{"compound": "gaseous HfCp2Br2", "system": "name: dibromobis(cyclopentadienyl)hafnium", "method": "ωB97X-D3(BJ)", "Cg–Hf–Cg angle (Cg = Cp ring centroid) [degrees]": 129}